First-principles data

r2SCAN+rVV10 gives AlCrLa2O6 (P4/mmm) (on the lattice of Ac2CrAlO6) a calculated band gap Eg of 1.88 eV.
WC gives Hf3Sn (Pm-3n) (on the lattice of Nb3Sn) a calculated band gap Eg of 0.00 eV.
HSE12s gives yttrium disilicate (Fd-3m) (-0.5% uniaxial strain along [110]) a calculated band gap Eg of 7.05 eV.
PBEsol predicts that Ti2SrEuO6 (I-42m) (at 2 GPa) has a calculated band gap Eg of 0.00 eV.
LDA predicts that chromium ditelluride (C2/m) (spins up-up-down) has a calculated band gap Eg of 0.00 eV.
HSE06 gives IrAsTe (Pca2_1) (-2.25% uniaxial strain along [010]) a calculated band gap Eg of 1.35 eV.
PBE0-1/3 predicts that Bi2GeO5 (Cmc2_1) (-3.6% uniaxial strain along [010]) has a calculated band gap Eg of 5.25 eV. When Bi2GeO5 (orthorhombic, Cmc21) is measured, the optical gap is 3.35 eV (powder, nanostructure, from absorption edge near 370 nm, nanosheet microflowers, UV-vis diffuse reflectance).
HSE06 predicts that Cu2HPSe4 (P1) (on the lattice of Cu2HPS4) has a calculated band gap Eg of 1.41 eV.
SCAN predicts that PbHgS2 (I-42d) has a calculated band gap Eg of 1.19 eV.
TASK predicts that SrH2S2 (P-3m1) has a calculated band gap Eg of 5.14 eV.
mBEEF predicts that C15 Cr2Nb (at 3 GPa) has a calculated band gap Eg of 0.00 eV.
Hartree-Fock gives CBr3F3Si (C2/m) (on the lattice of CCl3F3Si) a calculated band gap Eg of 12.97 eV.
HSEsol predicts that Bi2SbTe3 (P-3m1) has a calculated band gap Eg of 0.00 eV.
HSE06+D3 predicts that TeI4 (I41/amd) (+2.4% biaxial strain in the (001) plane, other dimensions held) (remark: doubtful: the step to a band edge, which was taken from another method's bands, may not hold here) has a calculated band gap Eg of 2.61 eV.
HISS+SOC gives SnCu6 (R-3m) a calculated band gap Eg of 0.00 eV.
PBEsol predicts that HfTiO4 (P4/nmm) (on the lattice of HfZrO4) has a calculated band gap Eg of 1.16 eV. As measured, HfTiO4 (orthorhombic, Pbcn) has an optical gap of 3.42 eV (nanostructure, nanocrystalline sputtered film, allowed indirect transition, optical transmission).